r2SCAN meta-GGA predicts that Ru19La5Sb12 in P-62m, #189 has a magnetization M of 0.00 μB per atom.
r2SCAN meta-GGA gives Cu3Sr2 in Cmcm, #63 a magnetization M of 0.00 μB per atom.
DFT (PBEsol) predicts that Sc5N4 in R-3m, #166 has a magnetization M of 0.00 μB per atom.
HSE06 hybrid DFT predicts that MgCa3Te4 in Cmmm, #65 has a magnetization M of 0.00 μB per atom.
r2SCAN meta-GGA gives Al3RuHf2 in P6_3/mmc, #194 (remark: the magnetic order is undecided) a magnetization M of 0.07 μB per atom.
r2SCAN meta-GGA gives NiMn28 in I-43m, #217 a magnetization M of 0.00 μB per atom.
r2SCAN+rVV10 gives alpha-Bi2O5Se in Aem2, #39 a magnetization M of 0.00 μB per atom.
r2SCAN meta-GGA predicts that Mo3Ni2N in P4132 has a magnetization M of 0.00 μB per atom.
r2SCAN meta-GGA predicts that In2Ba in Imma, #74 has a magnetization M of 0.00 μB per atom.
r2SCAN meta-GGA predicts that Sc2LaSe4 in Cmcm, #63 has a magnetization M of 0.00 μB per atom.
r2SCAN+rVV10 gives Tb2Mg in I4/mmm (remark: 4f moments left out) a magnetization M of 0.25 μB per atom.
r2SCAN meta-GGA gives AgHf in Cmcm, #63 (remark: the magnetic order is undecided) a magnetization M of 0.00 μB per atom.
r2SCAN meta-GGA gives Ga3Ta5 in I4/mcm, #140 a magnetization M of 0.00 μB per atom.
r2SCAN meta-GGA predicts that Zr3ScN4 in Cmmm, #65 has a magnetization M of 0.00 μB per atom.
r2SCAN0 predicts that Mg3CaO4 in Cmmm, #65 has a magnetization M of 0.00 μB per atom.
r2SCANh predicts that Ag8BiCd16Ga7S32 in Cm has a magnetization M of 0.00 μB per atom.
r2SCAN+rVV10 gives Zr3GeO8 in I-42m, #121 a magnetization M of 0.00 μB per atom.
r2SCANh predicts that Al7ScTe16O44 in P1, #1 has a magnetization M of 0.00 μB per atom.
r2SCAN meta-GGA predicts that Pd7Ta in I4/mmm, #139 has a magnetization M of 0.00 μB per atom.
r2SCAN meta-GGA gives Co4SmB4 in P4_2/n, #86 (remark: 4f moments left out; the magnetic order is undecided) a magnetization M of 0.00 μB per atom.
r2SCAN meta-GGA gives Cu31Ba16NaO32 in C2/m, #12 a magnetization M of 0.00 μB per atom.
r2SCAN+U gives TiFe8Mn7La8Ca8O48 in P1, #1 a magnetization M of 0.76 μB per atom.
r2SCAN+U predicts that MoSc3O6 in R-3, #148 has a magnetization M of 0.00 μB per atom.
r2SCAN meta-GGA predicts that WAl7Ag8O16 in P-3m1, #164 (remark: the magnetic order is undecided) has a magnetization M of 0.08 μB per atom.
HSEsol gives NbBi7Si8O28 in P1, #1 a magnetization M of 0.05 μB per atom.
r2SCANh predicts that InBi3Te6 in R3m, #160 has a magnetization M of 0.00 μB per atom.
r2SCAN+rVV10 gives RbPr2Te3 in P-3m1 (remark: 4f moments left out) a magnetization M of 0.00 μB per atom.
r2SCAN meta-GGA predicts that InAgRb in P2_1/m, #11 has a magnetization M of 0.00 μB per atom.
r2SCAN meta-GGA gives Co2Ni5 in C2/c a magnetization M of 1.06 μB per atom.
r2SCAN meta-GGA gives Ca3CePt4 in I4/mmm (remark: the magnetic order is undecided) a magnetization M of 0.11 μB per atom.
r2SCAN meta-GGA gives Mo3W2Ta4 in P-3m1, #164 a magnetization M of 0.00 μB per atom.
r2SCAN meta-GGA gives Mn13Si2 in P-1, #2 (remark: the magnetic order is undecided) a magnetization M of 0.00 μB per atom.